First-principles data

* HfTeSe [P21/m, No. 11]: HSE06 calculated minimum direct energy gap 0.57 eV, calculated band gap with SOC 0.10 eV, calculated spin-orbit-corrected direct band-gap energy 0.37 eV
* SrRhP [P213, No. 198]: r2SCAN EFG Vzz (Sr) -1.99 ×10²¹ V/m², η of the EFG at Sr 0.00, unsigned quadrupole coupling constant (QCC) of Sr 14.7 MHz, highest Sr NQR frequency 2.44 MHz, EFG Vzz (Rh) 6.40 ×10²¹ V/m², η of the EFG at Rh 0.00
* Ni5Sb2 [C2/m, No. 12]: r2SCAN 46 component of the elastic stiffness tensor in Voigt notation -4.7 GPa
* RbHgCl3 [C2/m, No. 12]: r2SCAN+rVV10 electron effective mass me* at 11° to [10−1] 0.45 m_0, electron effective mass along b 0.62 m_0, electron effective mass at 30° from the normal to the ab plane 0.73 m_0
* Pa2H2SeS [P-3m1, No. 164]: r2SCAN avg. Bader charge (Pa) 1.92 e, avg. Bader charge (H) -0.60 e, avg. Bader charge (Se) -1.20 e, avg. Bader charge (S) -1.43 e
* CuMgP2O7 [P21/c, No. 14]: r2SCAN average volume per atom 11 Å^3/atom
* Ca2Rh5InGe2 [P4/mbm, No. 127]: r2SCAN unscreened plasma frequency 3.51 eV, rms band velocity at the Fermi level 4.72 ×10⁵ m/s, product of electrical resistivity ρ and carrier mean free path λ 19.7 ×10⁻¹⁶ Ω m², minimum plasma frequency 2.29 eV, largest intraband plasma frequency 5.14 eV, ρλ product along the best axis 9.23 ×10⁻¹⁶ Ω m²
* Ba3Pd3In [Cmcm]: r2SCAN EFG Vzz (In) 12.2 ×10²¹ V/m², η of the EFG at In 0.25, unsigned quadrupole coupling constant (QCC) of In 228 MHz, highest In NQR frequency 37.7 MHz
* RbAgCoBr5 [C2/c, No. 15]: r2SCAN+U+rVV10 E_f -0.8 eV per atom
* Tl3Cd2VF9 [P-3m1, No. 164]: r2SCAN+U shifted to the HSE06 gap n∞ 1.78, electronic dielectric constant 3.17, 589 nm refractive index 1.81, birefringence in the long-wavelength limit 0.008, optical birefringence at 589 nm 0.001, direct absorption onset at α = 1 μm⁻¹ 2.91 eV
* Cu2Se [C2/m, No. 12]: r2SCAN+rVV10 unscreened plasma frequency 2.25 eV, rms band velocity at the Fermi level 4.81 ×10⁵ m/s, product of electrical resistivity ρ and carrier mean free path λ 50.5 ×10⁻¹⁶ Ω m², minimum plasma frequency 1.53 eV, largest intraband plasma frequency 2.55 eV, ρλ product along the best axis 33.9 ×10⁻¹⁶ Ω m²
* IrAsO4 [I41md, No. 109]: r2SCAN mean Bader basin volume V_Bader of Ir 12.8 Å³, mean Bader basin volume V_Bader of As 6.9 Å³, mean Bader basin volume V_Bader of O 10.5 Å³